DFT results

| Compound | Space group | Functional | Result |
|---|---|---|---|
| La6C2NS3 | C2/m | r2SCAN | interband contribution to ε_2 at 0.5 eV 0.79; interband contribution to ε_2 at 0.75 eV 0.24; interband contribution to ε_2 at 1 eV 1.5; interband contribution to ε_2 at 1.25 eV 3.8; interband contribution to ε_2 at 1.5 eV 4.9; interband contribution to ε_2 at 2 eV 3.9 |
| Y3Ir2Sn3 intermetallic | Cmcm | r2SCAN | interband contribution to ε_2 at 3 eV 12; interband contribution to ε_2 at 5 eV 9.0 |